DFT results

Ac₂GeBr (space group R-3m) / r2SCAN+rVV10 / ΔE_f -1.37 eV atom⁻¹
intermetallic Ba₂Cd (space group I4/mmm), wavelength: 633, thickness: 10 / r2SCAN, for the best-conducting or the mean polarisation / energy of the lowest-lying plasmon mode for the most conducting or the mean polarization 7.37 eV
lithium nickel antimonide Li₂NiSb (space group F-43m) / r2SCAN, for the best-conducting or the mean polarisation / energy of the lowest-lying plasmon mode for the most conducting or the mean polarization 2.00 eV
Be₄ON₂ (space group Fd-3m) / DFT-r2SCAN / calculated electronic band gap 2.67 eV
titanium tin oxide TiSnO₃ (space group P-31m), start: r²SCAN / G0W0 from r2SCAN / minimum direct G0W0 band gap (r2SCAN starting point) 4.38 eV / direct QP gap minus fundamental QP gap (G_0W_0 from r2SCAN) 0.34 eV
strontium indium phosphide SrIn₂P₂ (space group R-3m) / DFT-r2SCAN / total magnetic moment per atom 0.00 Bohr magnetons per atom
La3Ru2CuI (space group R3m) / DFT-r2SCAN / volume per atom 26.9 Å^3/atom
strontium nickel germanide Sr₆NiGe (space group P3m1) / DFT-r2SCAN / total magnetic moment per atom 0.06 Bohr magnetons per atom
PdRuAs2S2 (space group P21) / r2SCAN+rVV10 / energy relative to the most stable decomposition products 1 meV atom⁻¹
intermetallic CaYHg₂ (space group Fm-3m) / DFT-r2SCAN / calculated density 8.59 g/cm3 / energy relative to the most stable decomposition products 13 meV atom⁻¹ / E_coh per atom 2.39 eV atom⁻¹ / total density of states (TDOS) at E_F 0.57 per eV per atom
dicalcium hexaborate (space group P2₁/c) / DFT-r2SCAN / static relative permittivity 6.9
arsenic(V) chloride (space group Pmmn) / DFT-HSE06 / calculated smallest direct band-gap energy E_g,dir 2.74 eV